Simulation summary

formula, case, functional, remark, thickness-mode electromechanical coupling coefficient kt² [%]
wurtzite AlN with Ca on 16.7% of the cation sites and Hf on 16.7% of the cation sites, "(0001) film at -3% biaxial strain, one quasi-random Al32Ca8Hf8N48 cell", r2SCAN, the same calculation in r2SCAN+rVV10 missed its lab check, 3.1
wurtzite-structure AlN containing 16.7 at.% zinc and 16.7 at.% hafnium relative to total cations, "(0001) film at -2% biaxial strain, one quasi-random Al32Zn8Hf8N48 cell", r2SCAN+rVV10, this method missed its lab check, 7.4